Rb2AgVSe4 in Fddd by HSE06 => calculated bandgap 1.97 eV
Ba$_{2}$MnNbO$_{6}$ in I4/mmm by r²SCAN => ρ 6.41 g cm⁻³, decomposition energy ΔE$_{d}$ (compound minus competing phases) 3 meV atom⁻¹, cohesive energy (E$_{coh}$) 6.03 eV/atom